## amorphous SiO2 with 4.1 OH per nm², bis(cyclopentadienyl)dihydridomolybdenum adsorbed on a full inhibitor layer of bis(dimethylamino)dimethylsilane (bound by SiMe2(NMe2)2 + H* → SiC4H12N* + C2H7N; 2.1 per nm²), 1.45 nm² cell, gas at 10 Pa
transition-state theory on r²SCAN+rVV10 results
remark: not checked against measurements; one patch of a glass that a learned potential made; the slab has a lower form; with estimated vibrations
log10 of the equilibrium fractional coverage by the intact molecule, ignoring reactions (250 °C): -6.3